compound & symmetry & system & theory & remark & result \\
\hline
gas-phase dissociation Fe(OH)(Me-amd) → Fe(OH) + Me-amd & - & Me-amd: N,N'-dimethylacetamidinato & B2GP-PLYP-D3(BJ)//ωB97X-D3(BJ) & not checked against measurements; a ground state's spin is unsure & ΔE$_{diss}$(0 K) 4.20 eV \\
surface decomposition of COOH* to CO$_{2}$* + H* on the Si termination of CoSi$_{2}$(111) & - & - & optB88-vdW//rev-vdW-DF2 & the same calculation in rev-vdW-DF2 missed its lab check & E$_{a}$ from the adsorbed reactant 1.01 eV \\
SiH$_{4}$ on Ru(0001) with every fcc hollow filled by H & - & coverage 0.99 per nm², intact & vdW-DF2 & not checked against measurements & adsorption energy, defined as E(adsorbate/surface) − E(surface) − E(free adsorbate) -0.19 eV \\
the reaction CCHCHO* → CCHCO* + H* on Ir(111) & - & - & rev-vdW-DF2 & this method missed its lab check & E$_{a}$ from the adsorbed reactant 0.65 eV \\
θ-CuAl$_{2}$/F/θ-CuAl$_{2}$ stack ((110) leads, Al-terminated bottom lead, Al$_{2}$-terminated top lead, 8.2 F atoms/nm²) & - & listed from the bottom up, close-packed rows parallel & GGA-PBEsol & the same calculation in r2SCAN missed its lab check; an idealized interface & W$_{sep}$ at the weakest cut 0.76 J m⁻² \\
two-layer H-MoTe$_{2}$ slab in parallel orientation shearing from AbA-BcB to AbA-CaC stacking order & - & under a vertical pressure of 1 GPa, sites lettered from the bottom, anions in capitals & rev-vdW-DF2 & the same calculation in r2SCAN+rVV10 missed its lab check; sensitive to the choice of valence shells & shear domain wall width (Frenkel-Kontorova model) 2.72 nm \\
vacancy-compensated Al-doped Pca2₁ Hf$_{0.5}$Zr$_{0.5}$O$_{2}$, Al on 6.25% of cation sites and vacancies on 1.56% of O sites & - & (001) film at 0% biaxial strain, one quasi-random Hf15Zr15Al2O63 cell, single domain, axis 1 the long one and 3 along the polarization as counted from fluorite & r²SCAN & not checked against measurements & piezoelectric modulus d$_{33}$,f of a laterally clamped film along the surface normal -2.92 pm/V \\
Si(100)-(2×1) slab fully H-capped at the dimers, one H per dimer atom & - & etch step (*Si)2(*SiH)SiH + Br2(g) → (*Si)2SiHBr + *SiHBr (Br2 breaking the Si-Si dimer bond), 1.18 nm² cell & HSE06-D3(BJ)//r2SCAN+rVV10 & not checked against measurements & adsorption energy of the unreacted molecule (negative = exothermic) -0.43 eV; ΔE from the separated reactants to the product -2.76 eV \\
NiSi & Pnma & O substituting for Si in an off-center position & PBEsol + defect scattering theory & not checked against measurements & Tr(Δρ$_{0}$)/(3c) (c → 0) 29.9 μΩ cm per at.% \\
amorphous In-Ga-Zn oxide (In:Ga:Zn = 1:1:4) & - & O atom (bonded to 2 In and 1 Zn; 3.18 Å from the defect) at an O vacancy holding one H (charge +1; as H on metal; the missing O was bonded to 4 Zn; nearest metals Zn at 1.9 Å, Zn at 2.1 Å, Zn at 2.4 Å, Zn at 2.8 Å and Zn at 2.9 Å) & r²SCAN & such values missed their lab check; a learned potential made the glass & ¹⁷O C_Q 5.17 MHz; electric-field-gradient (EFG) asymmetry η 0.58 \\
thermal ALD of Rh on Rh(111) from RhCp(CO)2, then O2, then CH3OH & - & doses: 10 Pa for 2 s then 100 Pa for 10 s then 100 Pa for 10 s, with 5 s purges & a mean-field microkinetic model on RPBE//rev-vdW-DF2 (worse than guessing on published processes) & this model missed its lab check; depends on steps whose barriers are unknown; the model has no sink for the precursor's carbon, so any that stays limits growth; self-limited growth; the outcome rests on a by-product's vapour pressure, which is very unsure & net areal density of Rh atoms added per cycle at 400 °C 2.8 atoms/nm² \\
the gas-phase ion-pair formation e⁻ + Si(nPr)Cl2 → SiCl2⁻ + nPr⁺ (rearranged) + e⁻ & - & - & CCSD(T)//ωB97X-D3(BJ) & not checked against measurements & thermodynamic threshold (T = 0 K) 8.03 eV \\